Simulation summary

Task: estimate the hybrid DFT (HSE06) result for the (010) surface of ZrNiB4 in Cmmm (9.1 Å film).
Answer: theoretical energy band gap 0.0 eV

Q: What does DFT (r2SCAN) give for the (110) face of tetragonal Ca$_5$Zn$_4$Ge in P4/mmm (7.6 Å slab)?
A: The mean nearest-neighbour distance is 3.066 Å, the film thickness (nucleus to nucleus) is 5.241 Å and the minimum distance between any two atoms is 2.990 Å.

Q: What does hybrid DFT (HSE06) give for a neutral W monovacancy (site 1 of 4) in trigonal TaW$_2$N$_3$ in P3m1 (48-atom supercell, elemental reference states) (remark: doubtful: it includes the strain energy of another functional's geometry)?
A: The defect formation energy is -0.3 eV.

Q: What does r2SCAN+SOC give for the (001) face of monoclinic SrGeN$_2$ in P2$_1$/c (10.5 Å slab)?
A: The electron affinity (EA) is 1.5 eV.

Task: estimate the hybrid DFT (HSE06) result for a (100) thin film of BaAl$_2$S$_4$ (film thickness ~8 Å, plane indexed on the ordered lattice, Te replacing the outermost S atoms).
Answer: theoretical energy band gap 3.4 eV

Q: What does DFT (r2SCAN) give for a Zr-on-Ir substitution in L10 NbIr (1 out of 16)?
A: The a-axis lattice constant is 2.886 Å, the lattice constant c is 3.878 Å, the average distance from the dopant site to its 12 nearest neighbors is 2.944 Å and the per-atom volume change ΔV/V$_0$ is 2.011 %.

Q: What does OFR2 give for tetragonal CrCu$_8$ in I4/mmm?
A: The density of states N(E) averaged over approximately E$_F$ ± 0.2 eV is 0.370 states/eV per atom, the spin polarization near E$_F$ is -4.09 % and the largest on-site spin moment is 3.474 μB.

Task: estimate the HISS result for a (001) thin film of YCoAl$_2$ (≈14-Å-thick layer).
Answer: density of states N(E) averaged over approximately E$_F$ ± 0.2 eV 0.396 states/eV per atom

Task: estimate the PBEsol+SOC result for an As-on-Se substitution in tetragonal CsNa$_2$SbSe$_4$ in I-42m (1 out of 16).
Answer: net spin magnetization integrated over the cell 0.959 μB, largest on-site spin moment 0.335 μB and maximum on-site orbital magnetic moment (absolute value) 0.003 μB

Q: What does DFT-LDA give for the (100) surface of CsGaSe2 in C2/c (10.5 Å film)?
A: The electron affinity (EA) is 2.7 eV.

Q: What does r2SCAN+SOC give for a Hg-on-Al substitution (next to 6 Al, 2 Cu, 2 Ti and 2 W) in orthorhombic Ti$_2$WCuAl$_8$ in Amm2 (1 out of 24)?
A: The density of states N(E) averaged over approximately E$_F$ ± 0.4 eV is 0.387 states/eV per atom.

Task: estimate the HISS result for tetragonal Ga$_2$BAs$_3$ in I-4m2.
Answer: theoretical smallest direct gap 1.634 eV

Q: What does DFT (r2SCAN) give for Al3GaO4 in C2?
A: The polycrystalline transverse sound velocity is 4.148 km/s and the Debye temperature from elastic wave velocities is 587.6 K.

Task: estimate the DFT (PBEsol) result for the (10-10) surface of Zn3SeTe2 in P63mc (7.2 Å film).
Answer: E$_{vac}$ − E$_{VBM}$ 5.2 eV

Task: estimate the hybrid DFT (HSE06) result for a Cu-on-Al substitution (site 3 of 3) in orthorhombic TiAl$_2$ in Cmmm (1 out of 24).
Answer: energy of substitution 0.5 eV

Q: What does DFT (r2SCAN) give for the (100) surface of CsBi2F7 in Cmmm (14.5 Å film)?
A: The E$_{vac}$ − E$_{VBM}$ is 6.9 eV.